First-principles data

When a vacant carbon site paired with interstitial hydrogen in 4H-silicon carbide (4H host, defect charge +3, C1 with pseudo-Cs symmetry) is calculated with r2SCAN, the bond length H-Si (the shortest at the defect) is 1.767 Å and the net spin moment is 0 μB. When a vacancy paired with interstitial hydrogen in silicon (Si) (Cs-symmetric defect, net charge 0) is calculated with RPBE at r2SCAN's lattice, the bond length H-Si (at the defect, 64-site cell, one k-point) is 1.503 Å.